Relaxed structures from a DFT study of Co on Y's site in Y2O3 (Ia-3)

They can include metastable forms and reference structures, such as a clean host or a free molecule. Learned potentials proposed many of the starting structures, and made any amorphous part.

A periodic cell (CoO96Y63, charge -2, net moment 2 μB), relaxed in HSE06:
160
Lattice="0 -10.6089 -10.6089 -10.6089 10.6089 0 10.6089 0 -10.6089" pbc="T T T"
O 6.791 -6.684 -20.19
O 9.556 -9.11 -19.845
O 1.367 -1.05 -19.712
Y 7.606 -5.302 -18.558
Y -2.303 0.015 -18.546
Y 5.302 -2.653 -18.224
Y 0 2.66 -18.218
O 9.24 -6.329 -17.412
O 3.91 -4.231 -17.436
O 1.391 1.046 -17.391
O 6.34 -6.801 -17.334
O 1.034 -3.822 -17.288
O -1.042 -1.485 -17.282
O 6.801 -3.897 -17
O -1.441 1.398 -16.996
O 3.821 -1.377 -16.943
Y 5.346 -10.542 -15.889
Y 7.911 -7.587 -15.871
Y 5.3 -5.356 -15.885
Y 0.013 -5.316 -15.907
Y 2.662 -3.013 -15.908
Y -2.661 -2.29 -15.9
Y -0.02 0.018 -15.905
Y 5.307 -0.007 -15.911
Y 2.651 2.299 -15.913
O 3.655 -6.56 -14.99
O -3.62 1.238 -15.026
O -1.495 -3.93 -14.873
O 9.169 -3.887 -14.879
O 1.493 -1.377 -14.872
O 6.857 -6.1 -14.614
O 4.263 -3.788 -14.528
O -4.277 -1.508 -14.53
O 6.359 -1.491 -14.531
O 1.054 1.488 -14.524
O -0.987 3.819 -14.527
O 3.922 -9.608 -14.442
O 1.373 -4.253 -14.42
O -1.374 -1.058 -14.414
O 3.926 1.042 -14.417
Y 0.001 -2.653 -13.615
Y -2.302 -5.301 -13.262
Y 3.028 -5.347 -13.288
Y -3.028 0.049 -13.289
Y 2.302 -0.005 -13.264
Y 7.606 -0.004 -13.264
Y -2.294 5.317 -13.289
Co -5.856 2.233 -13.072
Y -0.005 -7.96 -12.904
Y 5.309 -2.667 -12.912
Y -5.306 -2.649 -12.909
Y -0.002 2.658 -12.909
O 1.373 -6.354 -12.112
O -3.925 -4.269 -12.103
O 6.703 -4.245 -12.086
O -6.708 -1.104 -12.096
O 3.928 -1.044 -12.102
O -1.374 1.046 -12.107
O 1.386 4.263 -12.096
O 4.257 -6.779 -11.971
O -1.049 -3.813 -11.993
O 1.048 -1.492 -11.99
O -4.25 1.477 -11.983
O 6.34 1.489 -11.992
O 4.261 3.807 -11.993
O -1.023 6.823 -11.976
O -1.496 -6.683 -11.652
O -3.841 -1.385 -11.651
O 1.494 1.377 -11.651
O 1.417 -9.229 -11.614
O 3.833 -3.918 -11.646
O 6.8 -1.375 -11.649
O -1.483 3.927 -11.649
Y 2.682 -7.641 -10.653
Y -5.356 0.053 -10.674
Y 0.01 -5.31 -10.612
Y -2.664 -2.99 -10.618
Y -7.962 -2.312 -10.599
Y 2.66 -2.307 -10.614
Y -0.007 0.003 -10.614
Y 5.304 -0.003 -10.609
Y 10.591 -0.009 -10.602
Y -2.68 2.303 -10.64
Y 7.953 2.302 -10.609
Y 2.65 3 -10.609
Y -5.295 5.28 -10.637
Y -0.006 5.305 -10.611
Y -2.654 7.606 -10.603
O 1.491 -3.92 -9.571
O -1.491 -1.379 -9.569
O 3.81 1.376 -9.575
O -3.811 3.921 -9.555
O 1.481 6.68 -9.553
O -6.817 1.382 -9.513
O -1.504 9.225 -9.542
O 1.048 -6.784 -9.237
O -4.266 -3.814 -9.246
O -6.368 -1.486 -9.229
O 4.263 -1.49 -9.233
O -1.052 1.485 -9.237
O 1.04 3.807 -9.239
O -4.258 6.791 -9.222
O -1.38 -4.254 -9.127
O 1.382 -1.044 -9.123
O -3.938 1.047 -9.124
O 6.683 1.044 -9.123
O -6.677 4.259 -9.118
O 3.918 4.258 -9.126
O -1.384 6.343 -9.113
Y 0 -2.65 -8.309
Y -5.309 2.647 -8.302
Y 5.304 2.654 -8.313
Y -0.008 7.954 -8.293
Y 2.311 -5.31 -7.971
Y -2.312 0.008 -7.967
Y -3.009 5.304 -7.956
Y -7.61 -0.008 -7.947
Y 3.004 0.002 -7.944
Y 2.301 5.301 -7.948
Y 0 2.648 -7.609
Y -5.3 7.966 -7.602
O -3.922 -1.028 -6.791
O 1.378 1.04 -6.797
O -1.391 4.259 -6.79
O -6.681 6.347 -6.791
O -3.916 9.55 -6.809
O 1.058 -3.803 -6.692
O -1.04 -1.483 -6.69
O -6.34 1.49 -6.667
O 4.26 1.498 -6.701
O -4.265 3.813 -6.679
O 3.82 -1.378 -6.36
O -9.103 3.927 -6.353
O 1.456 3.912 -6.38
O -1.494 1.383 -6.349
O -3.816 6.682 -6.339
Y 0.003 -5.3 -5.308
Y -2.648 -2.311 -5.313
Y 0.018 0.009 -5.297
Y 2.695 2.325 -5.273
Y -2.652 3.003 -5.306
Y -5.307 5.308 -5.305
Y -7.947 7.626 -5.303
O 1.502 -1.365 -4.253
O -3.814 1.383 -4.258
O -6.793 3.92 -4.259
O 1.045 1.505 -3.911
O -1.054 3.811 -3.922
O -6.348 6.784 -3.924
O -1.376 -1.028 -3.814
O -3.926 4.26 -3.813
O -9.213 6.358 -3.813
Y 0.02 -2.632 -3
Y -5.306 2.651 -3.003
Y -7.608 5.305 -2.654
Y 2.337 0.054 -2.61
O -1.402 1.041 -1.488
O -9.566 9.129 -1.363
O -6.805 6.665 -1.038
Y -5.305 5.304 -0.001

A periodic cell (CoO96Y63, charge -1, net moment 3 μB), relaxed in HSE06:
160
Lattice="0 -10.6089 -10.6089 -10.6089 10.6089 0 10.6089 0 -10.6089" pbc="T T T"
O 6.8 -6.693 -20.175
O 9.592 -9.134 -19.841
O 1.377 -1.017 -19.743
Y 7.608 -5.312 -18.571
Y -2.254 -0.008 -18.619
Y 5.297 -2.647 -18.223
Y 0.003 2.63 -18.241
O 9.231 -6.352 -17.409
O 3.921 -4.26 -17.407
O 1.387 1.05 -17.387
O 6.349 -6.799 -17.297
O 1.043 -3.809 -17.302
O -1.032 -1.487 -17.299
O 6.788 -3.927 -16.963
O 3.809 -1.378 -16.961
O -1.48 1.381 -16.958
Y 7.962 -7.614 -15.921
Y 5.301 -5.308 -15.916
Y 2.646 -3.001 -15.921
Y -2.648 -2.294 -15.925
Y 0 0.004 -15.919
Y 2.655 2.307 -15.913
O 3.81 -6.688 -14.869
O -1.49 -3.923 -14.869
O 9.111 -3.929 -14.873
O 1.49 -1.381 -14.866
O -3.814 1.379 -14.869
O 4.255 -3.82 -14.536
O -4.26 -1.49 -14.532
O 6.345 -1.498 -14.538
O 1.047 1.49 -14.527
O -1.044 3.811 -14.534
O 3.916 -9.566 -14.418
O 6.682 -6.354 -14.429
O 1.379 -4.259 -14.423
O -1.381 -1.042 -14.424
O 3.925 1.044 -14.419
Y 5.297 -7.962 -13.61
Y -0.002 -2.653 -13.613
Y -2.294 -5.316 -13.257
Y 2.995 -5.312 -13.256
Y -3.005 -0.002 -13.262
Y 2.303 0 -13.262
Y -2.307 5.304 -13.264
Y 7.632 -0.003 -13.239
Y -0.008 -8.01 -12.863
Y 5.304 -2.655 -12.916
Y -5.317 -2.648 -12.903
Y 0 2.653 -12.912
O 1.381 -6.349 -12.089
O -3.923 -4.26 -12.099
O 6.68 -4.264 -12.107
O -6.69 -1.032 -12.096
O 3.918 -1.047 -12.099
O -1.38 1.041 -12.099
O 1.381 4.257 -12.099
O 4.257 -6.8 -11.987
O -1.042 -3.816 -11.99
O 1.041 -1.49 -11.989
O -4.257 1.49 -11.99
O 6.349 1.48 -11.99
O 4.259 3.814 -11.988
O -1.05 6.778 -11.996
O 3.811 -3.925 -11.653
O -3.816 -1.381 -11.651
O 6.778 -1.387 -11.659
O -1.49 3.918 -11.655
O 1.475 -9.232 -11.626
O -1.487 -6.69 -11.64
O 1.49 1.38 -11.65
Y 2.63 -7.632 -10.606
Y 0.004 -5.31 -10.608
Y 5.304 -5.304 -10.609
Y -2.653 -3.004 -10.611
Y -8.01 -2.254 -10.617
Y 2.653 -2.303 -10.609
Y -5.31 0.001 -10.605
Y 0 0 -10.609
Y 5.31 -0.001 -10.613
Y -2.653 2.303 -10.609
Y 8.01 2.254 -10.601
Y 2.653 3.004 -10.606
Y -0.004 5.31 -10.61
Y -2.631 7.632 -10.612
O 1.49 -3.918 -9.563
O -1.49 -1.38 -9.568
O -6.778 1.387 -9.559
O 3.815 1.381 -9.567
O -3.811 3.925 -9.565
O 1.487 6.69 -9.578
O -1.475 9.232 -9.592
O 1.05 -6.778 -9.222
O -4.26 -3.814 -9.23
O -6.349 -1.48 -9.228
O 4.257 -1.49 -9.228
O -1.041 1.49 -9.229
O 1.042 3.816 -9.228
O -4.257 6.8 -9.231
O -1.381 -4.257 -9.119
O 1.38 -1.041 -9.119
O -3.918 1.047 -9.119
O 6.69 1.031 -9.122
O -6.68 4.264 -9.111
O 3.923 4.26 -9.119
O -1.381 6.349 -9.129
Y 0.008 8.01 -8.355
Y 0 -2.653 -8.306
Y 5.317 2.648 -8.315
Y -5.304 2.655 -8.302
Y 2.307 -5.304 -7.954
Y -7.632 0.003 -7.978
Y -2.303 0 -7.956
Y 3.004 0.002 -7.956
Y -2.995 5.313 -7.962
Y 2.294 5.316 -7.961
Y 0.002 2.653 -7.605
Y -5.297 7.962 -7.608
O -3.926 -1.044 -6.798
O 1.381 1.042 -6.793
O -1.379 4.259 -6.795
O -6.682 6.354 -6.789
O -3.916 9.566 -6.8
O 1.043 -3.811 -6.683
O -1.047 -1.49 -6.691
O -6.345 1.498 -6.68
O 4.26 1.49 -6.686
O -4.255 3.82 -6.682
O -1.49 1.381 -6.352
O 3.814 -1.379 -6.349
O -9.111 3.929 -6.345
O 1.49 3.923 -6.349
O -3.811 6.688 -6.349
Y 0 -5.304 -5.304
Y -2.655 -2.307 -5.305
Y -5.305 0 -5.304
Y -0.001 -0.004 -5.299
Y 5.304 0 -5.304
Y 2.648 2.294 -5.293
Y -2.647 3.001 -5.297
Y -5.302 5.307 -5.302
Y 0 5.304 -5.305
Y -7.962 7.614 -5.296
O 1.48 -1.381 -4.26
O -3.809 1.378 -4.257
O -6.788 3.927 -4.255
O 1.031 1.487 -3.919
O -1.043 3.809 -3.916
O -6.349 6.798 -3.921
O -1.388 -1.05 -3.831
O -3.921 4.26 -3.811
O -9.231 6.352 -3.809
Y -0.003 -2.63 -2.977
Y -5.297 2.647 -2.995
Y 2.254 0.008 -2.599
Y -7.608 5.312 -2.646
O -1.377 1.017 -1.475
O -9.592 9.134 -1.377
O -6.8 6.693 -1.043
Co -0.002 -0.001 -0.001
Y -5.305 5.305 0

A periodic cell (CoO96Y63, net moment 4 μB), relaxed in HSE06:
160
Lattice="0 -10.6089 -10.6089 -10.6089 10.6089 0 10.6089 0 -10.6089" pbc="T T T"
Y 0.005 -0.002 -21.209
O 6.795 -6.691 -20.166
O 9.571 -9.125 -19.785
O 1.388 -1.048 -19.74
Y 7.618 -5.326 -18.558
Y -2.24 -0.002 -18.511
Y 5.312 -2.657 -18.218
Y 0.043 2.598 -18.161
O 9.232 -6.416 -17.396
O 3.915 -4.253 -17.401
O 6.364 -6.815 -17.281
O 1.046 -3.832 -17.301
O 1.353 0.952 -17.329
O -0.953 -1.426 -17.247
O 6.801 -3.933 -16.956
O 3.831 -1.384 -16.952
O -1.323 1.264 -16.771
Y 7.984 -7.637 -15.88
Y -0.002 -5.299 -15.912
Y 5.304 -5.305 -15.913
Y 2.625 -2.972 -15.947
Y -2.614 -2.253 -15.928
Co 0 0 -15.913
Y 2.614 2.253 -15.899
Y 0.002 5.299 -15.915
O 1.323 -1.264 -15.056
O 3.808 -6.676 -14.87
O -1.498 -3.904 -14.876
O 9.124 -3.922 -14.875
O -3.831 1.384 -14.875
O 0.953 1.426 -14.579
O 4.245 -3.794 -14.546
O -4.241 -1.485 -14.535
O 6.354 -1.484 -14.533
O -1.353 -0.952 -14.498
O -1.046 3.832 -14.526
O 3.919 -9.564 -14.424
O 6.694 -6.356 -14.426
O 1.377 -4.193 -14.43
O 3.9 1.033 -14.425
Y -0.043 -2.598 -13.666
Y 5.297 -7.952 -13.609
Y -2.302 -5.296 -13.259
Y 2.991 -5.283 -13.269
Y -2.984 0.015 -13.283
Y 2.24 0.002 -13.315
Y 7.608 0.004 -13.256
Y -2.304 5.312 -13.257
Y -0.004 -7.955 -12.907
Y -5.296 -2.65 -12.917
Y 5.301 -2.643 -12.918
Y -0.017 2.634 -12.935
O 1.376 -6.343 -12.106
O -3.923 -4.26 -12.095
O 6.685 -4.253 -12.098
O -6.683 -1.045 -12.101
O 3.907 -1.037 -12.122
O -1.388 1.048 -12.087
O 1.375 4.251 -12.108
O 4.253 -6.782 -11.995
O -1.045 -3.798 -12.003
O 1.038 -1.484 -12.042
O -4.263 1.496 -11.993
O 6.351 1.494 -11.981
O 4.258 3.812 -11.988
O -1.044 6.8 -11.987
O 1.484 -9.227 -11.651
O 3.814 -3.918 -11.661
O -3.804 -1.377 -11.66
O 6.795 -1.377 -11.652
O 1.489 1.376 -11.689
O -1.495 3.925 -11.655
O -1.493 -6.684 -11.646
Y 2.652 -7.607 -10.609
Y 0 -5.305 -10.609
Y 5.304 -5.301 -10.611
Y -2.652 -3.002 -10.609
Y -7.952 -2.307 -10.61
Y 2.65 -2.295 -10.632
Y -5.304 0 -10.609
Y -0.005 0.002 -10.618
Y 5.304 0 -10.609
Y -2.657 2.307 -10.607
Y 7.959 2.295 -10.586
Y 2.649 2.994 -10.619
Y 0 5.304 -10.609
Y 5.305 5.301 -10.607
Y -2.649 7.615 -10.599
O 1.493 -3.925 -9.571
O -1.484 -1.382 -9.567
O -6.805 1.376 -9.558
O 3.814 1.377 -9.566
O -3.82 3.926 -9.562
O 1.495 6.684 -9.563
O -1.489 9.233 -9.529
O 1.045 -6.811 -9.215
O -4.253 -3.827 -9.223
O -6.346 -1.496 -9.225
O 4.258 -1.494 -9.237
O -1.041 1.487 -9.229
O 1.044 3.809 -9.231
O -4.258 6.797 -9.229
O -1.376 -4.266 -9.112
O 1.381 -1.043 -9.14
O -3.926 1.045 -9.117
O 6.702 1.037 -9.096
O -6.686 4.26 -9.123
O 3.924 4.253 -9.12
O -1.375 6.358 -9.109
Y 0.004 -2.654 -8.311
Y -5.313 2.65 -8.301
Y 5.308 2.643 -8.3
Y 0.017 7.975 -8.282
Y 2.302 -5.313 -7.959
Y -2.301 0 -7.959
Y 3.001 -0.004 -7.962
Y -3 5.31 -7.953
Y 2.304 5.297 -7.961
Y -7.625 -0.015 -7.935
Y -0.002 2.652 -7.606
Y -5.294 7.958 -7.607
O -3.919 -1.045 -6.794
O 1.379 1.041 -6.796
O -1.38 4.264 -6.787
O -6.683 6.348 -6.798
O -3.9 9.576 -6.793
O 1.042 -3.826 -6.69
O -1.039 -1.49 -6.687
O -6.368 1.485 -6.683
O 4.254 1.484 -6.684
O -4.26 3.813 -6.682
O 3.82 -1.384 -6.353
O -3.806 6.698 -6.351
O -1.492 1.382 -6.347
O -9.111 3.903 -6.342
O 1.485 3.922 -6.343
Y -2.649 -2.302 -5.305
Y -5.3 0.002 -5.306
Y 0 0 -5.304
Y 5.3 -0.002 -5.302
Y 2.649 2.302 -5.304
Y -2.654 3.006 -5.3
Y -5.304 5.304 -5.304
Y -7.955 7.603 -5.308
O 1.492 -1.382 -4.262
O -3.82 1.384 -4.256
O -6.803 3.911 -4.258
O 1.039 1.49 -3.922
O -1.042 3.826 -3.919
O -6.349 6.795 -3.926
O -1.379 -1.041 -3.813
O -3.926 4.261 -3.811
O -9.229 6.345 -3.822
Y 0.002 -2.652 -3.003
Y -5.315 2.651 -3.002
Y 2.301 0 -2.65
Y -7.609 5.299 -2.655
O -1.381 1.043 -1.469
O -9.568 9.122 -1.38
O -6.789 6.683 -1.047

A periodic cell (CoO96Y63, charge +1, net moment 1 μB), relaxed in HSE06:
160
Lattice="0 -10.6089 -10.6089 -10.6089 10.6089 0 10.6089 0 -10.6089" pbc="T T T"
O 6.821 -6.706 -20.175
O 9.782 -9.312 -19.959
O 1.258 -0.826 -19.921
Y 7.612 -5.305 -18.569
Y -2.237 -0.028 -18.612
Y 5.285 -2.649 -18.226
Y 0.045 2.631 -18.238
O 9.242 -6.366 -17.425
O 3.922 -4.253 -17.399
O -1.038 -1.494 -17.352
O 1.388 1.039 -17.388
O 6.356 -6.79 -17.295
O 1.042 -3.788 -17.315
O 6.788 -3.919 -16.964
O 3.793 -1.367 -16.974
O -1.488 1.376 -17.042
Y 7.96 -7.617 -15.933
Y 5.305 -5.304 -15.913
Y 2.648 -2.997 -15.914
Y -2.655 -2.305 -15.93
Y 0.002 -0.003 -15.915
Y 2.66 2.303 -15.901
O 3.819 -6.686 -14.862
O -1.497 -3.932 -14.872
O 9.121 -3.91 -14.861
O 1.478 -1.38 -14.872
O -3.809 1.375 -14.875
O 4.254 -3.821 -14.528
O -4.263 -1.497 -14.541
O 6.357 -1.487 -14.519
O 1.038 1.484 -14.535
O -1.044 3.809 -14.541
O 3.903 -9.566 -14.397
O 6.69 -6.355 -14.43
O 1.375 -4.265 -14.418
O -1.385 -1.046 -14.448
O 3.932 1.044 -14.418
Y 5.304 -7.96 -13.606
Y -0.006 -2.657 -13.613
Y -2.305 -5.321 -13.264
Y 2.992 -5.324 -13.258
Y -3.004 -0.006 -13.266
Y 2.301 -0.001 -13.259
Y -2.303 5.292 -13.269
Y 7.629 -0.045 -13.24
Y -5.321 -2.655 -12.914
Y 5.291 -2.66 -12.912
Y 0.001 2.65 -12.91
Y -0.028 -8.004 -12.846
O 1.376 -6.433 -12.098
O -3.932 -4.263 -12.105
O 6.699 -4.252 -12.096
O -6.744 -1.038 -12.103
O 3.926 -1.038 -12.093
O -1.383 1.041 -12.102
O 1.38 4.263 -12.087
O 4.243 -6.816 -11.976
O -1.046 -3.839 -11.994
O 1.041 -1.493 -11.991
O -4.264 1.478 -11.989
O 6.433 1.489 -11.985
O 4.265 3.809 -11.984
O -1.039 6.778 -11.997
O 3.809 -3.932 -11.653
O -3.839 -1.385 -11.654
O 1.493 1.383 -11.65
O -1.494 -6.744 -11.647
O 6.779 -1.388 -11.648
O -1.484 3.926 -11.646
O 1.297 -9.35 -11.436
Y -2.631 7.629 -10.654
Y 2.631 -7.629 -10.564
Y -0.003 -5.306 -10.607
Y 5.304 -5.304 -10.609
Y -2.657 -3.004 -10.615
Y 2.65 -2.301 -10.608
Y -8.004 -2.236 -10.637
Y -5.306 0.002 -10.612
Y 0 0 -10.609
Y 5.306 -0.002 -10.606
Y 8.004 2.237 -10.581
Y -2.65 2.301 -10.61
Y 2.657 3.004 -10.603
Y 0.003 5.306 -10.611
O -1.297 9.35 -9.782
O 1.484 -3.926 -9.571
O -1.493 -1.383 -9.568
O -6.779 1.388 -9.57
O 3.839 1.385 -9.563
O -3.81 3.932 -9.565
O 1.494 6.743 -9.571
O 1.039 -6.778 -9.221
O -4.265 -3.809 -9.234
O -6.433 -1.489 -9.233
O 4.264 -1.478 -9.229
O -1.041 1.493 -9.226
O 1.046 3.839 -9.224
O -4.243 6.816 -9.242
O -1.38 -4.263 -9.131
O 1.383 -1.041 -9.116
O -3.926 1.038 -9.125
O 6.743 1.038 -9.115
O -6.699 4.252 -9.122
O 3.932 4.263 -9.112
O -1.376 6.433 -9.12
Y 0.028 8.004 -8.372
Y -0.001 -2.65 -8.308
Y -5.292 2.66 -8.306
Y 5.321 2.655 -8.304
Y -7.629 0.045 -7.978
Y -2.301 0.001 -7.958
Y 3.004 0.006 -7.952
Y -2.992 5.324 -7.96
Y 2.305 5.321 -7.954
Y 2.303 -5.292 -7.949
Y 0.006 2.657 -7.605
Y -5.304 7.96 -7.612
O -3.932 -1.044 -6.799
O 1.385 1.046 -6.77
O -1.375 4.265 -6.8
O -6.69 6.355 -6.788
O -3.903 9.566 -6.821
O 1.044 -3.809 -6.677
O -1.038 -1.484 -6.683
O -6.357 1.487 -6.699
O 4.263 1.496 -6.677
O -4.254 3.821 -6.69
O -9.121 3.91 -6.357
O -3.819 6.686 -6.356
O 3.809 -1.375 -6.343
O -1.478 1.38 -6.346
O 1.497 3.932 -6.346
Y 0 -5.304 -5.304
Y -2.66 -2.303 -5.317
Y -5.305 0 -5.304
Y -0.002 0.003 -5.303
Y 5.304 0 -5.305
Y 2.655 2.305 -5.288
Y -2.649 2.997 -5.304
Y -5.305 5.304 -5.305
Y 0 5.304 -5.304
Y -7.96 7.617 -5.285
O -6.788 3.919 -4.254
O 1.488 -1.376 -4.176
O -3.793 1.367 -4.244
O 1.038 1.494 -3.866
O -1.042 3.788 -3.903
O -6.356 6.79 -3.923
O -1.388 -1.039 -3.83
O -3.922 4.253 -3.819
O -9.242 6.366 -3.793
Y -0.045 -2.631 -2.98
Y -5.285 2.649 -2.992
Y 2.237 0.028 -2.605
Y -7.612 5.305 -2.648
O -1.258 0.826 -1.297
O -9.783 9.312 -1.258
O -6.821 6.706 -1.043
Co 0 0 0
Y -5.305 5.304 0

A periodic cell (CoO96Y63, charge +2, net moment 6 μB), relaxed in HSE06:
160
Lattice="0 -10.6089 -10.6089 -10.6089 10.6089 0 10.6089 0 -10.6089" pbc="T T T"
O 6.798 -6.702 -20.167
O 9.556 -9.194 -19.842
O 1.336 -1.048 -19.741
Y 7.611 -5.305 -18.567
Y -2.327 0.004 -18.538
Y 5.304 -2.65 -18.218
Y -0.001 2.643 -18.225
O 9.231 -6.353 -17.4
O 3.933 -4.261 -17.393
O 1.373 1.049 -17.405
O 6.345 -6.794 -17.276
O 1.063 -3.81 -17.286
O -1.06 -1.479 -17.331
O 3.814 -1.375 -16.958
O -1.511 1.377 -16.967
O 6.803 -3.927 -16.942
Y 7.96 -7.616 -15.923
Y 5.302 -5.298 -15.915
Y 2.645 -2.988 -15.917
Y -2.651 -2.307 -15.92
Y -5.304 0.012 -15.894
Y 0.002 0 -15.915
Y 2.653 2.308 -15.917
O -1.503 -3.926 -14.883
O 1.486 -1.374 -14.87
O -3.822 1.395 -14.86
O 3.821 -6.679 -14.85
O 9.142 -3.917 -14.806
O 4.247 -3.801 -14.524
O -4.255 -1.491 -14.54
O 6.348 -1.474 -14.499
O 1.042 1.494 -14.532
O -1.041 3.812 -14.538
O 3.92 -9.561 -14.409
O 6.697 -6.327 -14.389
O 1.376 -4.257 -14.42
O -1.385 -1.045 -14.44
O 3.926 1.047 -14.427
Y 5.304 -7.96 -13.597
Y -0.006 -2.65 -13.61
Y -2.307 -5.308 -13.261
Y 2.982 -5.306 -13.261
Y -2.996 0 -13.258
Y 2.297 0.016 -13.266
Y 7.63 0.003 -13.29
Y -2.266 5.253 -13.303
Y 5.217 -2.61 -12.959
Y -0.006 -7.959 -12.922
Y -5.299 -2.656 -12.916
Y 0.017 2.657 -12.903
O 6.514 -4.436 -12.367
O 1.385 -6.371 -12.099
O -3.921 -4.263 -12.096
O -6.692 -1.047 -12.099
O 3.949 -1.024 -12.094
O -1.383 1.065 -12.096
O 1.371 4.292 -12.081
O 4.278 -6.769 -11.964
O -1.042 -3.821 -11.993
O 1.05 -1.481 -11.993
O 6.355 1.404 -11.985
O -4.261 1.497 -11.984
O 4.267 3.802 -11.991
O -1.553 7.019 -11.761
O -1.495 -6.703 -11.651
O -3.816 -1.377 -11.655
O 1.492 1.392 -11.653
O -1.474 3.963 -11.656
O 1.478 -9.26 -11.644
O 3.82 -3.914 -11.645
O 6.9 -1.586 -11.576
Y 2.638 -7.622 -10.601
Y -5.297 -5.306 -10.609
Y -0.011 -5.309 -10.613
Y 5.255 -5.337 -10.594
Y -2.654 -3.001 -10.611
Y -7.945 -2.316 -10.607
Y 2.626 -2.303 -10.603
Y -5.306 0 -10.608
Y -0.006 0.007 -10.607
Y 5.281 0.008 -10.561
Y -2.655 2.315 -10.611
Y 7.956 2.285 -10.608
Y 2.656 3.009 -10.615
Co -2.659 7.881 -10.58
Y -0.015 5.281 -10.509
O -1.642 9.083 -9.655
O 1.485 -3.927 -9.57
O -1.488 -1.377 -9.565
O -6.798 1.387 -9.562
O 3.824 1.361 -9.568
O -3.826 3.974 -9.574
O 1.513 6.675 -9.575
O -3.928 7.005 -9.568
O 1.043 -6.808 -9.231
O -4.26 -3.819 -9.223
O -6.36 -1.487 -9.225
O 4.265 -1.516 -9.231
O -1.05 1.501 -9.232
O 1.035 3.818 -9.23
O -1.381 -4.265 -9.12
O 1.381 -1.043 -9.118
O 6.679 1.03 -9.113
O -3.922 1.065 -9.12
O 3.924 4.247 -9.115
O -6.68 4.284 -9.126
O -1.219 6.242 -8.952
Y -0.009 -2.652 -8.307
Y -5.298 2.653 -8.296
Y 5.304 2.658 -8.292
Y 0.018 7.906 -8.277
Y 2.293 -5.298 -7.958
Y -7.622 0 -7.962
Y -2.308 0.001 -7.961
Y -2.914 5.302 -7.976
Y 2.989 0.004 -7.946
Y 2.321 5.3 -7.947
Y -0.002 2.647 -7.603
Y -5.303 8.015 -7.604
O -3.922 -1.048 -6.781
O 1.385 1.044 -6.794
O -1.385 4.235 -6.777
O -6.663 6.369 -6.839
O -3.938 9.584 -6.784
O 1.051 -3.817 -6.68
O -1.05 -1.501 -6.682
O -6.351 1.491 -6.69
O 4.253 1.488 -6.679
O -4.245 3.817 -6.695
O -3.81 6.702 -6.465
O 3.837 -1.392 -6.358
O -1.487 1.373 -6.353
O -9.124 3.926 -6.352
O 1.493 3.925 -6.35
Y -2.656 -2.306 -5.308
Y -5.31 0.011 -5.315
Y -0.002 0.011 -5.325
Y 2.652 2.313 -5.298
Y -2.651 2.999 -5.305
Y -10.595 5.304 -5.313
Y -5.293 5.299 -5.33
Y 0 5.3 -5.3
Y -7.947 7.6 -5.307
O 1.47 -1.397 -4.254
O -6.782 3.926 -4.272
O -3.798 1.37 -4.247
O 1.049 1.48 -3.923
O -1.039 3.814 -3.921
O -6.344 6.791 -3.943
O -1.376 -1.033 -3.833
O -3.925 4.26 -3.825
O -9.244 6.365 -3.79
Y 0.001 -2.594 -3.03
Y -5.304 2.647 -3.001
Y 2.312 -0.004 -2.658
Y -7.602 5.308 -2.651
O -1.382 1.025 -1.495
O -9.592 9.07 -1.381
O -6.783 6.682 -1.05
Y 0.014 -0.01 -0.035
